Formula & Case & Functional & Remark & Minimum removal energy over the sites sampled, any ligands coming from the surface [eV] \\
\hline
initially bare InP(110), after adsorbing 10.9 H per nm² & removal of one surface atom as InH2(g), 1.47 nm² cell & HSE06//r²SCAN+rVV10 & not checked against measurements; a rebuilt layer, which a real surface needn't reach; an upper bound & 3.84 \\
Si$_{0.5}$Ge$_{0.5}$(100)-(2×1), each dimer atom carrying one H, after 1.6 HF per nm² have adsorbed & removal of one surface atom as SiF2(g), simulation cell with a 1.23 nm² cross-section parallel to the surface & rev-vdW-DF2//r²SCAN+rVV10 & not checked against measurements; a rebuilt layer, which a real surface needn't reach; an upper bound; one random arrangement of the alloy & 2.62 \\
bare Mo(100) following fluorine adsorption, 7.6 × 10¹⁴ cm⁻² F added & removal of one surface atom as Mo(g), simulation cell with a 0.79 nm² cross-section parallel to the surface & rev-vdW-DF2//r²SCAN+rVV10 & not checked against measurements; an upper bound; r2SCAN+rVV10's magnetism here may be an artefact & 7.32 \\
bare Ag(111) following chlorine adsorption, 10.4 × 10¹⁴ cm⁻² Cl added & removal of one surface atom as AgCl(g), simulation cell with a 0.86 nm² cross-section parallel to the surface & RPBE//r²SCAN+rVV10 & not checked against measurements; a rebuilt layer, which a real surface needn't reach; an upper bound & 0.55 \\
bare Ru(10-10) following oxygen adsorption, 17.4 × 10¹⁴ cm⁻² O added & removal of one surface atom as Ru(g), simulation cell with a 0.92 nm² cross-section parallel to the surface & rev-vdW-DF2//r²SCAN+rVV10 & not checked against measurements; a rebuilt layer, which a real surface needn't reach; an upper bound; r2SCAN+rVV10's magnetism here may be an artefact & 8.53 \\
rearranged, initially bare monoclinic HfO$_2$(001) surface at an adsorbed HF coverage of 17.1 nm⁻² & removal of one surface atom as H2O(g), simulation cell with a 1.05 nm² cross-section parallel to the surface & RPBE//r²SCAN+rVV10 & not checked against measurements; a rebuilt layer, which a real surface needn't reach; an upper bound & 0.42 \\
Cl adsorbed on clean AlN(10-10), coverage 13.0 nm⁻² & removal of one surface atom as AlCl3(g), simulation cell with a 0.93 nm² cross-section parallel to the surface & rev-vdW-DF2//r²SCAN+rVV10 & not checked against measurements; a rebuilt layer, which a real surface needn't reach; an upper bound & 0.95 \\
rearranged form of bare C54-TiSi2(001), after adsorbing 11.5 H per nm² & removal of one surface atom as Ti(g), simulation cell with a 1.57 nm² cross-section parallel to the surface & RPBE//r²SCAN+rVV10 & not checked against measurements; a rebuilt layer, which a real surface needn't reach; an upper bound & 6.58 \\
initially bare amorphous InGaZnO4, after adsorbing 6.0 HCl per nm² & removal of one surface atom as ZnCl2(g), 1.16 nm² cell & HSE06//r²SCAN+rVV10 & not checked against measurements; a rebuilt layer, which a real surface needn't reach; an upper bound; one patch of a glass that a learned potential made & 1.32 \\
initially pristine α-Al$_2$O$_3$(0001) with HF adsorbed at 15.3 nm⁻² & removal of one surface atom as H2O(g), simulation cell with a 1.37 nm² cross-section parallel to the surface & rev-vdW-DF2//r²SCAN+rVV10 & not checked against measurements; a rebuilt layer, which a real surface needn't reach; an upper bound & 2.49 \\
α-quartz SiO2(0001) with 9.7 geminal silanols per nm², after adsorbing 0.7 HCl per nm² & removal of one surface atom as H2O(g), 1.44 nm² cell & RPBE//r²SCAN+rVV10 & not checked against measurements; an upper bound & 0.61 \\
rearranged form of amorphous Si3N4 with NH2 and NH, after adsorbing 6.9 HCl per nm² & removal of one surface atom as NH3(g), 1.16 nm² cell & rev-vdW-DF2//r²SCAN+rVV10 & not checked against measurements; a rebuilt layer, which a real surface needn't reach; an upper bound; one patch of a glass that a learned potential made & 1.28 \\